Calculated properties

| compound | symmetry | case | functional | remark | result |
|---|---|---|---|---|---|
| CdZn2Se3 | Cc, no. 9 | - | an independent-particle absorption spectrum (r²SCAN, shifted to HSE06's gap) | - | calculated height of the onset of absorption above the band gap 0.03 eV |
| (11-24)-oriented RaSc(BO3)F2 surface | P-62c, no. 190 | - | DFT (r2SCAN) | perhaps lowered by a distortion | surface energy 0.67 J/m2 |
| LiBaSbS3 | Pbam | - | DFT (r2SCAN) | - | bulk modulus 29 GPa |
| Tc2Si | I4/mmm, no. 139 | - | DFT (r2SCAN) | - | shear modulus 152 GPa; Young's modulus 389 GPa |
| Ca3V10O25 | P1, no. 1 | - | r²SCAN+U | - | calculated least direct gap 0.58 eV |
| (110)-oriented HfPt8 surface | I4/mmm, no. 139 | - | r²SCAN+rVV10 | - | work function 5.46 eV |
| RbCu5V3O13 | P-1, no. 2 | - | r²SCAN+U | - | bulk modulus 92 GPa |
| LiZn2F5 | C2/c, no. 15 | temperature: 300 | Boltzmann equation in r²SCAN | - | mean lattice thermal conductivity at 300 K by the Boltzmann equation in r2SCAN 1.66 W/(m K); lattice thermal conductivity in its worst direction at 300 K by the Boltzmann equation in r2SCAN 1.51 W/(m K); ratio of the best direction's lattice thermal conductivity to the worst's at 300 K by the Boltzmann equation in r2SCAN 1.29; mean width of the phonons, as a share of their frequency, at 300 K by the Boltzmann equation in r2SCAN 7.72 %; share of the lattice thermal conductivity that is tunnelling between modes at 300 K by the Boltzmann equation in r2SCAN 33.59 % |